Simulation summary

1. Sc3P (No. 62), neutral P vacancy defect (Vac_P), 32-atom supercell: r²SCAN+rVV10 electronic DOS in a window of about ±0.4 eV centered on the Fermi energy 0.980 states/eV per atom
2. LaPdGeN (P4/nmm): DFT-PBEsol electronic DOS in a window of about ±0.4 eV centered on the Fermi energy 0.373 states/eV per atom
3. Co3Zn2Ge2 (No. 166), Pd substitutional on Co (Pd_Co) (11-fold site), substitution level 1/12: DFT (LDA) electronic DOS in a window of about ±0.4 eV centered on the Fermi energy 0.654 states/eV per atom
4. RuI3 (No. 162), neutral Ru vacancy defect (Vac_Ru), 24-atom supercell: rVV10 electronic DOS in a window of about ±0.4 eV centered on the Fermi energy 1.106 states/eV per atom, near-EF spin polarization -8.94 %, total magnetization of the cell 2.182 μ_B, maximum site-projected spin moment 0.301 μ_B
5. MgScRh4 (No. 216), neutral H in an interstitial position (H_i), 24-atom supercell: DFT (r2SCAN) electronic DOS in a window of about ±0.4 eV centered on the Fermi energy 0.694 states/eV per atom
6. Ag3In (No. 194), Pb substitutional on In (Pb_In), substitution level 1/6: hybrid DFT (HSE06) electronic DOS in a window of about ±0.4 eV centered on the Fermi energy 0.279 states/eV per atom
7. ZrTa5Mo6 (No. 12): hybrid DFT (HSE06) electronic DOS in a window of about ±0.4 eV centered on the Fermi energy 0.802 states/eV per atom
8. UPt5 (No. 216): DFT-PBEsol (remark: doubtful) electronic DOS in a window of about ±0.4 eV centered on the Fermi energy 1.491 states/eV per atom, maximum site-projected spin moment 0.000 μ_B, near-EF spin polarization 47.53 %
9. Co5Ga3Sn2 (P21/m), neutral Sn interstitial, 40-atom cell: DFT-PBEsol (remark: doubtful: it relaxed to a cell whose proportions differ from the given one's by over 8%) electronic DOS in a window of about ±0.4 eV centered on the Fermi energy 0.964 states/eV per atom
10. BaSr2In (No. 99): DFT (LDA) electronic DOS in a window of about ±0.4 eV centered on the Fermi energy 1.014 states/eV per atom
11. YScPt2 (No. 225): DFT (r2SCAN) electronic DOS in a window of about ±0.4 eV centered on the Fermi energy 0.551 states/eV per atom
12. Sr9LaPd4In2 (No. 12), large pair separation: mBEEF electronic DOS in a window of about ±0.4 eV centered on the Fermi energy 0.610 states/eV per atom
13. ScPt7 (No. 225), neutral Sc vacancy defect (Vac_Sc), 32-atom supercell: hybrid DFT (HSE06) electronic DOS in a window of about ±0.4 eV centered on the Fermi energy 0.802 states/eV per atom
14. La2Y4Sn3O2 (I4/mmm): DFT-PBEsol (remark: doubtful: the average over energy may be far from the value at the Fermi level itself, and can even change the other way) electronic DOS in a window of about ±0.4 eV centered on the Fermi energy 0.543 states/eV per atom
15. Ca2HfPt7P3 (No. 119), neutral Pt vacancy defect (Vac_Pt) (site 4 of 4), 26-atom supercell: DFT (r2SCAN) electronic DOS in a window of about ±0.4 eV centered on the Fermi energy 0.309 states/eV per atom
16. B2 NiAl (Pm-3m), Sb substituting for Al, 1 in 16: WC electronic DOS in a window of about ±0.4 eV centered on the Fermi energy 0.410 states/eV per atom
17. PtAgCu2Al6 (No. 8): hybrid DFT (HSE06) electronic DOS in a window of about ±0.4 eV centered on the Fermi energy 0.226 states/eV per atom
18. CaNiRuGe2 (I-4m2), neutral N interstitial, 25-atom cell: r²SCAN+rVV10 electronic DOS in a window of about ±0.4 eV centered on the Fermi energy 0.395 states/eV per atom
19. Sc2Co3Ga (No. 166), Zr substitutional on Sc (Zr_Sc), substitution level 1/8: TASK (remark: doubtful: a missing or small moment may come from starting with too little spin, or none) electronic DOS in a window of about ±0.4 eV centered on the Fermi energy 1.122 states/eV per atom
20. Pd7InBi2Te2 (No. 139): DFT-PBEsol electronic DOS in a window of about ±0.4 eV centered on the Fermi energy 0.406 states/eV per atom
21. rock-salt HfN (Fm-3m), Co substituting for Hf, 1 in 16: DFT-PBEsol electronic DOS in a window of about ±0.4 eV centered on the Fermi energy 0.439 states/eV per atom
22. δ-AuSn (P63/mmc): HSEsol electronic DOS in a window of about ±0.4 eV centered on the Fermi energy 0.290 states/eV per atom
23. Zr2PtGa2 (No. 127), neutral Pt vacancy defect (Vac_Pt), 30-atom supercell: hybrid DFT (HSE06) electronic DOS in a window of about ±0.4 eV centered on the Fermi energy 0.362 states/eV per atom
24. ScSn2Ge (No. 63): MVS electronic DOS in a window of about ±0.4 eV centered on the Fermi energy 0.285 states/eV per atom
25. La2Rh3PdGa4 (C222), Sn substituting for Ga (site 1 of 3), 1 in 12: mBEEF electronic DOS in a window of about ±0.4 eV centered on the Fermi energy 0.591 states/eV per atom
26. VZn3Pt5 (No. 44): HISS (remark: doubtful: it relaxed to a cell whose proportions differ from the given one's by over 8%) electronic DOS in a window of about ±0.4 eV centered on the Fermi energy 0.382 states/eV per atom, mixing energy relative to VZn8 and VPt8 in the I4/mmm structure -326.3 meV/atom
27. La3InSn3 (No. 2): r²SCAN+SOC electronic DOS in a window of about ±0.4 eV centered on the Fermi energy 0.642 states/eV per atom
28. Pt4Ni4Ge5Si3 (Cm), Fe substituting for Ni (next to 3 Ge and 3 Si), 1 in 8: DFT (r2SCAN) electronic DOS in a window of about ±0.4 eV centered on the Fermi energy 0.301 states/eV per atom
29. Sc3Zn9Al2 (No. 12), Nb substitutional on Sc (Nb_Sc) (12-fold site), substitution level 1/6: r²SCAN+rVV10+SOC electronic DOS in a window of about ±0.4 eV centered on the Fermi energy 0.422 states/eV per atom
30. La2RuIr3 (P63/mmc): DFT-PBEsol electronic DOS in a window of about ±0.4 eV centered on the Fermi energy 0.790 states/eV per atom, modulus of rigidity (Hill average) 63.49 GPa, E_VRH 171.0 GPa, C11 298.5 GPa, C12 137.1 GPa, C13 130.7 GPa
31. ScHfP2 (No. 141), Zr substitutional on Hf (Zr_Hf), substitution level 1/8: DFT (r2SCAN) electronic DOS in a window of about ±0.4 eV centered on the Fermi energy 0.311 states/eV per atom
32. Ag3TeS3 (No. 11), neutral S vacancy defect (Vac_S) (site 1 of 3), 28-atom supercell: DFT (r2SCAN) electronic DOS in a window of about ±0.4 eV centered on the Fermi energy 0.314 states/eV per atom